[optB88-vdW//r2SCAN+rVV10] TiN(111), with a full layer of O in the places of the next N, and H on one O in three, bis(ethylcyclopentadienyl)ruthenium adsorbed on a full inhibitor layer of trimethoxy(propyl)silane (bound by Si(nPr)(OMe)3 + H* → SiC5H13O2* + CH4O; 1.8 per nm²), less one molecule per cell,, 1.62 nm² cell (remark: not checked against measurements): molecular adsorption energy, E(surface + molecule) − E(surface) − E(molecule) = -1.73 eV